Calculated properties

formula & symmetry & theory & result & lab value \\
\hline
Sr3W2O9 & C2/c & DFT (r2SCAN) & ρ 7.10 g/cc; decomposition energy (negative if stable) 20 meV/atom; cohesive energy 6.27 eV/atom & - \\
TlHoTe₂ & R3̄m & r²SCAN+rVV10 & ρ 7.66 g/cc; decomposition energy (negative if stable) -53 meV/atom & density = 7.48 g/cm³ (α-NaFeO2 type, X-ray density) \\
Pb₃MnTe₄ & Pm3̄m & r²SCAN+rVV10 & ρ 7.64 g/cc; decomposition energy (negative if stable) 89 meV/atom; cohesive energy 3.25 eV/atom & - \\
BeSnSb₂ & P4̄m2 & r²SCAN+rVV10 & ρ 5.50 g/cc; decomposition energy (negative if stable) 13 meV/atom; cohesive energy 3.25 eV/atom; density of states at the Fermi level 0.03 per eV per atom & - \\
zirconium selenite & P2₁/c & r²SCAN+rVV10 & ρ 4.13 g/cc; decomposition energy (negative if stable) -50 meV/atom; cohesive energy 4.98 eV/atom & Zr(SeO3)2 (phase not stated): density = 4.3 g/cm³ \\
palladium(II) bromide & P2₁/c & DFT (r2SCAN) & ρ 5.27 g/cc; decomposition energy (negative if stable) -71 meV/atom; cohesive energy 2.68 eV/atom & density = 5.173 g/cm³ (monoclinic, 289 K), cohesive energy = 2.47 eV per atom (heats of formation) \\
PrReOsSi₂ & I4̄m2 & DFT (r2SCAN) & ρ 10.68 g/cc; decomposition energy (negative if stable) 95 meV/atom; density of states at the Fermi level 0.79 per eV per atom & - \\
Ti₂Ta & I4/mmm & DFT (LDA) & ρ 9.41 g/cc; decomposition energy (negative if stable) 89 meV/atom; density of states at the Fermi level 1.87 per eV per atom & - \\